DFT results

Within r2SCAN+rVV10, an isolated slab of 6 cation layers cleaved from bulk Fm-3m fluorite CeO2 parallel to (100) (NH groups replacing surface oxygen one for one, 1 per 29 Å² on each face) (remark: not checked against measurements) is found to have a diagonal component of the surface stress tensor along the 5.43 Å cell edge (tension positive) of 1.02 N/m, a surface stress perpendicular to the 5.43 Å cell edge (tensile positive) of 1.02 N/m and a magnitude of the surface shear stress along the 5.43 Å cell edge of 3.43 N/m.
the reaction Al(C2H5)3* → Al(C2H5)2* + C2H5* on Al-terminated γ-TiAl(110) precovered with 8.8 Cl per nm² (1.37 nm² cell) was studied in harmonic transition-state theory on optB88-vdW//rev-vdW-DF2 (remark: the same calculation in rev-vdW-DF2 missed its lab check on clean surfaces' barriers; the surface itself rearranges; counts from the reactant's rearranged layer; the top may be too high, as its layer is in a higher form than the reactant's; the search may have missed a lower arrangement of the layer; may include a further rebuilding of the surface; the layer is metastable; any barrier to entering the layer is left out; may be too fast, as any rise to the separated fragments isn't counted), where its log10 of the probability of reaction per impinging gas molecule at 300 °C, provided the layer does not block it equals -3.1.
Within HSE06, Ag_In in cubic indium(III) oxide (charge +1, spin 1/2, on the In site with 6 O at a mean 2.18 Å, about Ci symmetry, nucleus: In with 6 O at 2.11 to 2.22 Å, 3.84 Å from the atom with the most spin, mean of 2 alike) (remark: the isotropic part lacks core polarization) is found to have a ¹¹⁵In HFC tensor principal value closest to zero of -6.80 MHz, a ¹¹⁵In A-tensor principal component (middle in magnitude) of -8.69 MHz and an A(¹¹⁵In) principal value (largest in magnitude) of -8.85 MHz.
An O atom (bonded to 1 In and 3 Zn; to 2 In and 2 Zn without the defect; 3.63 Å from the defect) at interstitial H (charge -1; as H on metal; nearest metals Zn at 1.7 Å, In at 1.9 Å, Zn at 2.7 Å, Zn at 2.8 Å and Zn at 3.0 Å) in amorphous InZnO_x (In/Zn = 1/5) was studied in r²SCAN (remark: such values missed their lab check; a learned potential made the glass; usually not the lowest form at this charge; includes a lasting rearrangement of the glass), where its NQCC C_Q for ¹⁷O equals 2.21 MHz and its electric field gradient asymmetry parameter equals 0.52.
Within HSE06, the S_Si-Bi_Si associate in diamond cubic silicon (space group Fd-3m, No. 227) (charge 0, spin 1/2, about Cs symmetry, nucleus: Si with 4 Si at 2.34 to 2.36 Å, 5.82 Å from the atom with the most spin, mean of 2 alike) (remark: probably depends on the cell's size) is found to have a Voronoi spin population of the atom of 0.005 electrons, a spin-up minus spin-down s occupation in the atom's PAW sphere of 0.002 electrons and a p-projected spin magnetization within the atom's PAW sphere of 0.001 electrons.
Within ωB97M-V/SMD//B3LYP-D4, the SiF3-H + H2O2 + F⁻ reaction in water oxidizing the Si-H bond (3 extra waters included explicitly, relative to the preassociated etchant at 1 M, multistep oxidation path) (remark: this method missed its lab check) is found to have an in vacuo electronic energy contribution to the free energy of activation at 25 °C of 122.3 kJ mol⁻¹, a continuum solvation correction ΔΔG_solv to the free-energy barrier at 25 °C of -52.0 kJ mol⁻¹, a ZPE correction to the activation free energy at 25 °C of -3.5 kJ mol⁻¹, a thermal enthalpy component of the free energy barrier at 25 °C of -6.1 kJ mol⁻¹ and an entropic component of the activation free energy (−TΔS, 25 °C) of 14.6 kJ mol⁻¹.
Within harmonic transition-state theory on r2SCAN+rVV10//rev-vdW-DF2, CCHCHCHC* dissociation into CHCHCHC* and C* on Ir(111) with 3.9 preadsorbed N atoms per nm² (1.03 nm² of surface per periodic cell) (remark: the same calculation in rev-vdW-DF2 missed its lab check on clean surfaces' barriers; the barrier may be too high, as the path starts above the reactants' lowest state; the saddle has no imaginary mode on a rigid slab; the layer rearranges into a higher form than its reference, and a lower one may exist) is found to have a log10 of the forward rate constant in s⁻¹ at 200 °C of -6.9, a log10 of the forward rate constant in s⁻¹ at 300 °C of -3.5, a log10 of the forward rate constant in s⁻¹ at 400 °C of -1.1 and a log10 of the reverse rate coefficient in s⁻¹ per surface site at 300 °C, for unit coverages of the reacting species of 6.2.
Al(iPr2AMD)(CH3)2 adsorbed on CoAl(110) with mixed Al–Co termination (iPr-amd: N,N'-diisopropylacetamidinate) was studied in r2SCAN+rVV10//rev-vdW-DF2 (remark: the same calculation in rev-vdW-DF2 missed its lab check on binding energies; the slab's lower magnetic state isn't used), where its harmonic Gibbs free energy of adsorption at 10 Pa and 200 °C equals 0.08 eV.
the aqueous conversion of [Pt(C3H3O4)(H2O)3]⁺ (square planar, singlet, ligand bound by 1 carboxyl O, protonated at carboxyl O) to [Pt(C3H3O4)(H2O)2]⁺ (square planar, singlet, ligand bound by 2 carboxyl O, protonated at carboxyl O) (balanced by liquid water; ligand, in any protonation state: malonate) was studied in r2SCAN-D4/SMD//B3LYP-D4 with no outer waters (remark: not checked against measurements), where its Gibbs energy change under standard-state conditions at 25 °C equals 2.9 kJ mol⁻¹.
Within TASK, C on O's site near the interface of amorphous Al2O3 on β-Ga2O3(-201) (0.8 Å into the β-Ga2O3 from interface 1) (remark: one site in one model; shallow levels aren't counted; the defect moves or rebonds away from this site; includes a wider rearrangement of the stack) is found to have a most stable charge state q with Fermi level at the valence-band maximum of β-Ga2O3 of 6 e and a thermodynamically stable charge state with Fermi level at the conduction band edge of β-Ga2O3 of -1 e.
Within HSE06 ΔSCF on r2SCAN geometries, a Ga atom (with a share of the trapped electrons; neighbours O at 1.87, 1.90 and 1.93 Å; nearest metal Ga at 2.46 Å; 3.48 Å from the defect) at an O vacancy holding one H (charge -1; as H on metal; the missing O was bonded to 2 Ga and 1 Zn; nearest metals Ga at 1.6 Å, Zn at 1.8 Å, Ga at 3.1 Å, Zn at 3.4 Å and Ga at 3.5 Å) in amorphous GaZnO_x (Ga/Zn = 2/1) (remark: not checked against measurements; a learned potential made the glass; metals trap two of the electrons; without the cell's charged background, about 0.2 eV higher per unit of positive charge) is found to have a Ga 2p core-level shift (CLS) from the mean Ga binding energy in the pristine film of -0.76 eV.
Within LAK with a full core hole on r2SCAN geometries, an O atom (neighbours Ga at 1.82 Å (which has 4 O), Zn at 1.95 Å (4 O), Ga at 1.96 Å (3 O); 3.04 Å from the defect) at an O vacancy (charge 0; the missing O was bonded to 1 In and 2 Ga; nearest metals Ga at 1.5 Å, In at 1.7 Å, Ga at 2.5 Å, Zn at 3.3 Å and In at 3.4 Å) in a-InGaZnO4 at a low density of 5.53 g/cm³ (smeared by 1 eV, energy axis anchored to the peak position measured for ZnO) (remark: not checked against measurements; a learned potential made the glass) is found to have a maximum cross-section σ_max of the 1st of 3 O K-edge absorption peaks of 1.10 Mb, an absolute height of the 2nd of 3 peaks in the oxygen K-edge absorption spectrum of 0.50 Mb and an O K-edge XANES intensity at the top of peak 3 of 3 (as a cross section) of 0.49 Mb.
Within HSE06, F on O's site next to Ti on Hf's site in HfZrO4 (space group Pc) (polar orthorhombic phase, Hf and Zr in alternate (001) planes, charge 0, spin 1/2, on the O site with 2 Hf and 1 Zr at a mean 2.11 Å, about C1 symmetry, nucleus: O with 1 Ti at 2.10 Å, 1 Hf at 2.11 Å and 2 Zr at 2.14 to 2.24 Å, 2.1 Å from the atom with the most spin) is found to have an isotropic ¹⁷O hyperfine constant A_iso of 1.66 MHz, an anisotropic part b of the ¹⁷O hyperfine interaction (A∥ = a_iso + 2b) of -3.05 MHz, a nuclear quadrupole coupling constant of ¹⁷O of -0.67 MHz, an asymmetry parameter η of 0.58, a Voronoi spin population of the atom of 0.021 electrons and a p-projected spin magnetization within the atom's PAW sphere of 0.005 electrons.
Within HSE06, an undercoordinated Si atom with three O neighbours near the interface in model 2 of SiO2 on Si(001) (2.6 Å into the amorphous SiO2 from interface 1, total charge 0, reaction: Si• + HCl → Si-Cl + H) (remark: one path at one site in one model; the dangling bond's spin starts on another atom; not checked against measurements) is found to have a ΔE_rxn (separated reactants → separated products) of 0.06 eV.
The reaction Mg* + 2 Cl* + CH3SH(g) → Mg vacancy + MgCl(SCH3)(g) + HCl(g) at a top Mg atom (originally bonded to 5 Cl) on MgCl2(10-14) (1.56 nm² cell) was studied in RPBE//r2SCAN+rVV10 (remark: r2SCAN+rVV10 missed its lab check on which materials etch), where its overall reaction energy, normalised to the number of atoms removed equals 2.82 eV.
Within rev-vdW-DF2 on r2SCAN+rVV10 geometries, one triplet O2 molecule in Nb2O5 with an amorphous structure (at one cell's bottleneck, in a ring of 8 Nb and 8 O atoms, centred 1.94 Å from the nearest atom of the undisturbed glass, closest contact O to O 2.37 Å) (remark: not checked against measurements; a learned potential made the glass; bonds of the glass change; the search can miss sites where the gas takes an electron or reacts; a lower path may be missing) is found to have an activation energy of permeability (peak of the lowest-barrier path across the glass, gas-phase reference) of 1.99 eV.
Within r²SCAN, hexagonal wurtzite Al0.67Sc0.33N with 8.33% anion-site As doping (cell and ions relaxed to zero stress, single Al32Sc16N44As4 SQS cell) (remark: the same calculation in r2SCAN+rVV10 missed its lab check) is found to have an ε∞ perpendicular to c of 5.54 and an ε∞,∥ of 6.02.
The recoil ejection of O from the surface of fluorinated (001) surface of monoclinic ZrO2 with 7.5 bridging F per nm² (O knocked outward at 0° to the surface normal, starting 1.75 Å below the highest atom, 3 O-Zr bonds to the substrate, 1.07 nm² supercell at 0 K) was studied in r²SCAN (remark: on a coarse k-mesh that may miss the band edges), where its calculated pre-recoil slab bandgap equals 4.43 eV.
Within HSE06, the C_Si-C_N associate in beta-silicon nitride (space group P6_3/m, No. 176) (ground-state structure at each charge state q) (remark: not checked against measurements) is found to have a (-1/-3) CTL above the VBM of 4.72 eV, a rate of change with pressure of ET − EV for the (-1/-3) level of 20 meV/GPa and a d(EC − ET)/dp, -1/-3 level of -6 meV/GPa.
The Li_Ga-Fe_Ga associate in monoclinic gallium(III) oxide (charge -1, spin 2, on the Ga site with 4 O at a mean 1.84 Å and the Ga site with 6 O at a mean 2.00 Å, about C1 symmetry, nucleus: Ga with 6 O at 1.93 to 2.07 Å, 3.03 Å from the atom with the most spin) was studied in PBEsol on HSE06 geometries (remark: the isotropic part lacks core polarization), where its A_iso(⁶⁹Ga) equals 20.0 MHz and its dipolar hyperfine coupling T(⁶⁹Ga) (A∥ = A_iso + 2T) equals 1.79 MHz.
indium interstitial in amorphous TaC (relaxation started from the biggest holes in the network, averaged over sites) was studied in r²SCAN (remark: not checked against measurements; a learned potential made the glass; the glass settled further at some sites), where its formation energy in the In-rich limit (bulk In reference) equals 1.18 eV.
Within RPBE//rev-vdW-DF2, Si2Cl6 adsorbed on Si-terminated CoSi2(111) precovered with 3.4 acac per nm² (1.49 nm² cell, acac: acetylacetonate) (remark: the same calculation in rev-vdW-DF2 missed its lab check on clean surfaces; the surface itself rearranges; the layer rearranges into a lower form than its reference; the layer has a lower arrangement that the search missed) is found to have an energy of adsorption (negative = exothermic) of 0.26 eV.
Within PBEsol, the band of the Si-O stretch of OH bonded to Si (mixed with the motion of the slab's own bonds; the higher in wavenumber of 2 such; one mode per cell) at the reacting site before the step O-HfCl3* + H2O → O-HfCl2(OH)* + HCl (earlier: HfCl4 binds at O-H and loses Cl as HCl) on α-cristobalite SiO2(101) surface with 4.9 single silanol groups per nm² (cell covering 1.6 square nanometres) (remark: not checked against measurements) is found to have an IR intensity per cell from the dynamic dipole normal to the surface of 1.5 km/mol.
gaseous NbHCp(OH)(CO)3 was studied in ωB97X-D3(BJ), where its electric dipole magnitude equals 3.56 D.
Within LDA, magnesium- and silicon-codoped wurtzite AlN, with 16.7% and 16.7% of cation sites occupied, respectively (+3% biaxially strained (0001) film, disorder represented by a single Al32Mg8Si8N48 SQS, concerted polarization flip through the flat-layered hexagonal structure) (remark: not checked against measurements) is found to have a polarization reversal barrier of 199.8 meV per formula unit, a relative energy of the reversed state (initial state = 0, dopants not redistributed) of 0.8 meV per formula unit and a half the switched polarization along c of 120.4 μC cm⁻².
Within LAK on r2SCAN geometries, an O atom (bonded to 2 Ga and 1 Zn; 2.60 Å from the defect) at interstitial H (charge -1; as H on metal; nearest metals Ga at 1.6 Å, Ga at 2.3 Å, Ga at 2.5 Å, Ga at 2.7 Å and Ga at 3.0 Å) in amorphous In-Ga-Zn oxide (In:Ga:Zn = 2:3:1) (remark: such values missed their lab check; a learned potential made the glass; usually not the lowest form at this charge) is found to have a NQCC C_Q for ¹⁷O of 4.34 MHz.
Pca21 Y:HfO2 (12.5% Y on the cation sublattice, 3.12% compensating V_O on the O sublattice, dopants filling adjacent (001) cation planes in sequence) (polarization flipped uniformly in a stress-free Hf28Y4O62 cell, Pbcm route with oxygen moving to the other side of the cation planes) was studied in LDA (remark: the same calculation in r2SCAN+rVV10 missed its lab check; a more distorted form of the stress-free polar phase is lower; includes an atom's hop to another site; real films switch at far lower fields), where its intrinsic coercive field for forward switching, from the steepest slope of the energy path equals 21.2 MV/cm and its Ec,int from the path's maximum slope, backward direction equals 21.9 MV/cm.
Within r²SCAN, the 13 O atoms (those within 4 Å of the defect) at an O vacancy (charge 0; the missing O was bonded to 2 In, 1 Ga and 1 Zn; nearest metals Zn at 1.7 Å, Ga at 1.7 Å, In at 2.4 Å, In at 2.4 Å and Ga at 3.3 Å) in amorphous InGaZnO_x (In/Ga/Zn molar ratio 4/1/1) (remark: not checked against measurements; a learned potential made the glass) is found to have an initial-state contribution to the mean oxygen 1s binding-energy shift from the same atoms in the absence of the defect of 0.06 eV.
anatase TiO2 with 1 Y for Ti and 1 V for Ti in 16 formula units (lowest arrangement found, stress-free, space group P1, the ideal anatase cell's axes a ≤ b, single domain at 0 K and fixed strain) was studied in LDA (remark: the same calculation in r2SCAN+rVV10 missed its lab check; seems to include a switch that may be irreversible; the cell is polar, so this may be a frozen ferroelectric's response), where its relative permittivity εr in the b direction from the D–E chord between ±1 MV/cm equals 102, its induced polarization along b at 1 MV/cm (stiffer sense) equals 6.08 μC cm⁻², its energy stored per unit volume in a 1 MV/cm field along the stiffer of the ±b directions equals 2.59 J/cm³, its P_ind along b at 1 MV/cm (softer field polarity) equals 11.86 μC cm⁻² and its energy stored per unit volume in a 1 MV/cm field along the softer of the ±b directions equals 2.97 J/cm³.
the aqueous cleavage of the Al-O bond of Al(OH)F(H2O)-OAl(OH)2(H2O) (a cluster model of Al2O3) by water (3 further explicit waters, in pure water, hydrolysis) was studied in r2SCAN-D4/SMD//B3LYP-D4 (remark: this method missed its lab check; the metal has fewer neighbors than in many solids, so may react far more easily than its film; the metal may hold too few waters; ωB97M-V's barriers on metals are below measured ones; forms with a further bridge, which can be much lower, were left out), where its largest free energy barrier at 25 °C measured from the reactants or any preceding minimum equals 40.8 kJ mol⁻¹ and its log10 of the pseudo-first-order Eyring rate constant per bond in s⁻¹ at 25 °C in pure water equals 5.6.
the aqueous cleavage of the Si-Si bond of SiH(OSiH3)(SiH3)-SiH3 (a cluster model of silicon's native oxide) by water (helped by NH3) (3 further explicit waters, etchant at 1 mol/L, associative path) was studied in ωB97M-V/SMD//B3LYP-D4 (remark: this method missed its lab check), where its electronic complexation energy (reactant complex minus separated reactants) equals -27.4 kJ mol⁻¹, its E_elec rel. to isolated reactants (TS1, Si-O formation/H transfer) equals -10.1 kJ mol⁻¹, its electronic energy of INT1 (adduct) relative to the isolated reactants equals -29.2 kJ mol⁻¹, its electronic energy of TS2 (Si–Si bond cleavage) relative to separated reactants equals -18.1 kJ mol⁻¹, its electronic energy of the bond-cleaved second intermediate (new substituent at the center) measured from the reactants at infinite separation equals -27.8 kJ mol⁻¹ and its electronic energy change from the separated reactants to transition state 3 (hydrogen transfer) equals -16.5 kJ mol⁻¹.
heavily doped AlSb (F-43m) with 3.12% substitution of Al by Be ([Be] = 5.4×10²⁰ cm⁻³) (regular array of uncharged dopant atoms, r2SCAN+rVV10-optimized cell of the undoped host, spin-orbit effects omitted) was studied in r²SCAN (remark: the same calculation in HSE06 missed its lab check), where its calculated hole-induced band gap change in the pristine host (jellium model, equal carrier density) equals 0.017 eV, its optical effective mass of the undoped host with the same number of holes in a jellium background equals 0.419 m_e and its unscreened intraband plasma energy ħω_p of the undoped host cell charged with an equal number of holes in jellium equals 1.33 eV.